Simulation summary

LAK with a full core hole on r2SCAN geometries run on a-InGaZnO4 model prepared by cooling at 270 K/ps, O atom (neighbours Ga at 1.86 Å (which has 4 O), In at 2.25 Å (6 O), In at 2.32 Å (6 O)), lower-energy rearrangement of defect-free quenched sample 5, with a broadening of 1 eV, photon energies calibrated to the peak measured for ZnO (remark: such values missed their lab check; a learned potential made the glass) finished: onset of the O K-edge absorption (where the cross-section reaches 0.25 Mb) = 531.64 eV, centroid of the O K-edge absorption (over 528 to 548 eV) = 537.63 eV, peak energy of the O K-edge absorption (1st of 3 peaks) = 533.3 eV, peak energy of the O K-edge absorption (2nd of 3 peaks) = 535.9 eV, peak energy of the O K-edge absorption (3rd of 3 peaks) = 539.5 eV
r2SCAN with half a core hole run on amorphous In-Ga-O with In:Ga = 1:2, O atom (neighbours Ga at 1.76 Å (which has 4 O), Ga at 1.77 Å (4 O)), defect-free, melt-quenched sample 7, broadened by 1 eV, energy scale aligned to the experimental peak of ZnO (remark: such values missed their lab check; a learned potential made the glass) finished: onset of the O K-edge absorption (where the cross-section reaches 0.25 Mb) = 531.94 eV, centroid of the O K-edge absorption (over 528 to 548 eV) = 538.97 eV, peak energy of the O K-edge absorption (1st of 3 peaks) = 535.1 eV, peak energy of the O K-edge absorption (2nd of 3 peaks) = 536.4 eV, peak energy of the O K-edge absorption (3rd of 3 peaks) = 543.9 eV